Computed values

r²SCAN gives an O atom (of a hydroxyl; neighbours Ga at 1.85 Å (which has 4 O), Ga at 2.01 Å (6 O); H at 1.006 Å; 1.01 Å from the defect) at interstitial H (charge -1; as a hydroxyl; nearest metals Ga at 2.2 Å, Ga at 2.5 Å, Ga at 2.7 Å, Zn at 2.8 Å and In at 3.0 Å) in amorphous InGaZnO4 (a-InGaZnO4) (remark: such values missed their lab check; a learned potential made the glass; metals trap two of the electrons, and in HSE06 such forms are almost never as stable as charge +1; includes a lasting rearrangement of the glass) a ¹⁷O C_Q of 5.69 MHz and a quadrupole asymmetry parameter η of 0.19.